DFT results

the reaction SiH2F2* → SiHF2* + H* on Si/Ti-terminated Ti5Si3(0001) by optB88-vdW//rev-vdW-DF2 (remark: not checked against measurements; the program warned about an electronic state) => reaction energy with each species adsorbed separately -0.85 eV